DFT results

| Compound | Symmetry | Method | Bulk elastic modulus [GPa] |
|---|---|---|---|
| ZrHfN2 | P-6m2 | PBEsol | 275 |
| Ti$_{2}$IrGe$_{5}$ | No. 21 | PBEsol | 142 |
| BaRhIrAl$_{2}$ | No. 119 | PET-OMat-S (machine-learned potential) | 60 |
| AgTaWMo | No. 47 | PET-MAD-S 1.6 (machine-learned potential) | 217 |